First-principles data

Calculations on ordered In$_{0.25}$Ga$_{0.75}$Se$_{0.75}$S$_{0.25}$ [P3m1, No. 156] (+4.5% uniaxial strain along [1-100]) with PET-MAD-S 1.6+D3(BJ) (machine-learned potential) yield a lowest zone-center optical phonon frequency (negative if imaginary) of 19.93 1/cm. With PET-OMat-S (machine-learned potential), we obtain for InNi$_{2}$Sb [Immm, No. 71] (at 8 GPa) a lowest zone-center optical phonon frequency (negative if imaginary) of 92.29 1/cm. With MEAM (force field), we obtain for MnFeCo2 [I-4m2] (remark: not the ground state) a lowest zone-center optical phonon frequency (negative if imaginary) of 174.7 1/cm. With r2SCAN+D4, we obtain for MgSe [R3m] a lowest zone-center optical phonon frequency (negative if imaginary) of 37.12 1/cm, a mean clamped-ion dielectric constant of 4.241, a mean long-wavelength refractive index of 2.059 and a Δn (n$_{e}$ − n$_{o}$) of 0.009. Experimentally, MgSe (phase not stated) has a refractive index of 2.44 (at 589 nm). Experimentally, MgSe (rock salt, Fm-3m) has an electronic permittivity of 5.9. Calculations on chalcopyrite SnZnAs$_{2}$ with PET-OMat-S (machine-learned potential) yield a lowest zone-center optical phonon frequency (negative if imaginary) of 56.66 1/cm. With MACE-MPA-0 (machine-learned potential), we obtain for NbAlO$_{4}$ [P$\bar{4}$m2, No. 115] a lowest zone-center optical phonon frequency (negative if imaginary) of 31.58 1/cm. With MACE-MPA-0 (machine-learned potential), we obtain for Nb2S5 [I4/mmm] a lowest zone-center optical phonon frequency (negative if imaginary) of -94.30 1/cm. Calculations on ordered InSe$_{0.5}$S$_{0.5}$ [R3m, No. 160] (+1.5% biaxial strain in the (0001) plane, other dimensions held) with PET-OMAD-S+D3(BJ) (machine-learned potential) yield a lowest zone-center optical phonon frequency (negative if imaginary) of 39.72 1/cm. Calculations on ordered In$_{0.75}$Ga$_{0.25}$Sb [P$\bar{4}$3m, No. 215] with PET-OMat-S (machine-learned potential) yield a lowest zone-center optical phonon frequency (negative if imaginary) of 31.02 1/cm. Calculations on B2 NiMn [Pm-3m] (-1% biaxial strain in the (001) plane) with PET-OMat-S (machine-learned potential) yield a lowest zone-center optical phonon frequency (negative if imaginary) of 242.4 1/cm. With PET-OMat-S (machine-learned potential), we obtain for MgZnO2 [R-3m] a lowest zone-center optical phonon frequency (negative if imaginary) of 152.3 1/cm. Calculations on trigonal Te (+1.2% uniaxial strain along [1-100]) with DFT-LDA yield a lowest zone-center optical phonon frequency (negative if imaginary) of 78.93 1/cm. Calculations on MoVN$_{2}$ [P$\bar{6}$m2, No. 187] (on the lattice of TiMoN2) with PET-OMAD-S (machine-learned potential) yield a lowest zone-center optical phonon frequency (negative if imaginary) of 215.6 1/cm. With DFT (PBE), we obtain for ordered Mg$_{0.5}$Zn$_{0.5}$Te [P3m1, No. 156] a lowest zone-center optical phonon frequency (negative if imaginary) of 34.84 1/cm. Calculations on beta-MoGe$_{2}$ [I4/mmm, No. 139] (+1% biaxial strain in the (001) plane) with PET-OMat-S (machine-learned potential) yield a lowest zone-center optical phonon frequency (negative if imaginary) of 163.2 1/cm. Calculations on Zn$_{2}$Au [I4/mmm, No. 139] (+0.75% uniaxial strain along [110]) with DFT (PBEsol) yield a lowest zone-center optical phonon frequency (negative if imaginary) of 110.2 1/cm. Calculations on delafossite AlAuO$_{2}$ [R$\bar{3}$m, No. 166] with DFT (PBE) yield a lowest zone-center optical phonon frequency (negative if imaginary) of 119.5 1/cm, a mean clamped-ion dielectric constant of 8.167, a mean long-wavelength refractive index of 2.858 and a Δn (n$_{e}$ − n$_{o}$) of -0.615. Calculations on ordered Si$_{0.125}$Ge$_{0.875}$ [P$\bar{4}$3m, No. 215] (+2% biaxial strain in the (110) plane, other dimensions held) with DFT (PBEsol) yield a lowest zone-center optical phonon frequency (negative if imaginary) of 75.26 1/cm. With r2SCAN meta-GGA, we obtain for Li$_{4}$NH [I4$_{1}$/a, No. 88] (+2% biaxial strain in the (100) plane) a lowest zone-center optical phonon frequency (negative if imaginary) of 171.1 1/cm, a mean clamped-ion dielectric constant of 4.622 and a mean long-wavelength refractive index of 2.150. With DFT (PBEsol), we obtain for CuO [P42/mmc] (+1.5% shear strain between [110] and [001]) a lowest zone-center optical phonon frequency (negative if imaginary) of 169.5 1/cm. Calculations on ZrFe$_{2}$BaO$_{6}$ [P4/mmm, No. 123] with MACE-MPA-0 (machine-learned potential) yield a lowest zone-center optical phonon frequency (negative if imaginary) of -221.5 1/cm. Calculations on ordered Sn$_{0.2}$Si$_{0.8}$C [R3m, No. 160] with PET-OMat-S (machine-learned potential) yield a lowest zone-center optical phonon frequency (negative if imaginary) of 105.0 1/cm. Calculations on ZnHg$_{2}$Te$_{3}$ [C2, No. 5] (-2% biaxial strain in the (100) plane) with PET-OMat-S (machine-learned potential) yield a lowest zone-center optical phonon frequency (negative if imaginary) of 25.47 1/cm. Calculations on AlLiTe$_{2}$ [R$\bar{3}$m, No. 166] with PBE+D3(BJ) yield a lowest zone-center optical phonon frequency (negative if imaginary) of 67.06 1/cm.